Calculated properties

- diamond cubic Si (No. 227), defect pair of Ga at a substitutional site and Sn at a substitutional site, net spin 1 μB at charge 0 and 0 μB at charge -1: DD-r2SCAN (remark: the pair isn't bound at some charges) offset ΔQ of the potential energy curve minima for charge states 0 and -1 1.23 amu^½ Å, maximum atomic displacement between charge states 0 and -1 0.07 Å
- beta-Ga2O3 (No. 12), defect pair of a vacancy on the Ga sublattice and an interstitial H atom, on the Ga site with 4 O neighbours at a mean 1.84 Å, net spin 1 μB at charge +1 and 2 μB at charge 0, in a metastable form at charge +1: HISS (remark: may be a broken-symmetry spin state; one charge is never the lowest (negative U); the spin is unsure) offset ΔQ of the potential energy curve minima for charge states +1 and 0 2.56 amu^½ Å, maximum atomic displacement between charge states +1 and 0 0.18 Å
- 3C-SiC, Ga-for-Si substitution, net spin 1 μB at charge 0 and 0 μB at charge -1: HISS offset ΔQ of the potential energy curve minima for charge states 0 and -1 1.22 amu^½ Å, maximum atomic displacement between charge states 0 and -1 0.12 Å
- alpha-Al2O3, Na-for-Al substitution, net spin 1 μB at charge -1 and 0 μB at charge -2: r²SCAN (remark: less sure for a partly filled level) offset ΔQ of the potential energy curve minima for charge states -1 and -2 0.61 amu^½ Å, maximum atomic displacement between charge states -1 and -2 0.04 Å
- wurtzite GaN (P63mc), P on N's site next to interstitial F, net spin 0 μB at charge +3 and 1 μB at charge +2, in a metastable form at charge +3: r²SCAN (remark: it has rearranged away from the named sites; one charge is never the lowest (negative U); one charge would lose its carrier to a band) offset ΔQ of the potential energy curve minima for charge states +3 and +2 2.36 amu^½ Å, maximum atomic displacement between charge states +3 and +2 0.14 Å
- alpha-quartz SiO2, defect pair of a C-for-Si substitution and a F-for-O substitution, net spin 0 μB at charge +1 and 1 μB at charge 0, in a metastable form at charge 0: DD-r2SCAN offset ΔQ of the potential energy curve minima for charge states +1 and 0 2.69 amu^½ Å, maximum atomic displacement between charge states +1 and 0 0.19 Å
- monoclinic HfO2 (No. 14), defect pair of a La-for-Hf substitution and an interstitial Cu atom, net spin 1 μB at charge -1 and 0 μB at charge -2: HISS (remark: one charge is never the lowest (negative U)) offset ΔQ of the potential energy curve minima for charge states -1 and -2 2.62 amu^½ Å, maximum atomic displacement between charge states -1 and -2 0.16 Å